Simulation summary

## Sr8SnPbO12 [#148]
DFT (PBEsol) results
mean atomic volume: 15.5 Å3/atom

## HgIn2PbI3Cl [#1], Cm configuration, 37% heteroatomic pairs
r2SCAN meta-GGA results
ρ_calc: 5.788 g/cm3
mean nearest-neighbor separation: 3.112 Å

## Pb5CdSe3S3 [P4/mmm]
MN15 results
remark: doubtful
theoretical minimum vertical band gap: 1.893 eV

## Ga4AlAs2Sb3 [#44]
HSE06 hybrid DFT results
a: 4.215 Å
b lattice parameter: 21.03 Å
unit-cell parameter c: 5.953 Å
ρ_calc: 5.166 g/cm3
mean nearest-neighbor separation: 2.526 Å
minimum first-shell coordination distance d_min of As: 2.465 Å

## Ca3Mg6Sb2NAs3 [P31m]
BEEF-vdW results
directional harmonic mean hole mass ⟨1/mh*⟩⁻¹: 0.384 m_e

## MnSe [P-3m1]
TASK results
remark: not the ground state
electronic density of states near the Fermi level (within about 0.2 eV): 0.513 states/eV per atom
average vF: 2.880 10⁵ m/s
spin polarization near the Fermi level: 14.22 %
maximum spin magnetic moment on a single atom: 4.223 μB

## GdRhGa [#189]
DFT (PBEsol) results
net magnetization: 2.36 μB/atom

## HfZrTiSe6 [#8], +1% [100] uniaxial strain
HSE06+D3 results
mean atomic volume: 24.7 Å3/atom